Task: estimate the ωB97X-D3(BJ) result for gaseous TeF3⁺ (singlet, cation of: tellurium trifluoride).
Answer: distance from central Te to ligand F 1.812 Å and bond angle ∠(F–Te–F) 95 deg